DFT results

amorphous SiO2 with 4.1 OH per nm², tetrakis(dimethylamido)hafnium adsorbed on a full inhibitor layer of 1,3-diisopropylimidazol-2-ylidene (bound by IiPr + H* → C9H17N2*; 0.7 per nm²), 1.45 nm² cell; optB88-vdW//r2SCAN+rVV10 (remark: not checked against measurements; includes a rearrangement of the surface; one patch of a glass that a learned potential made; the slab has a lower form); non-dissociative adsorption energy (negative if bound) -1.61 eV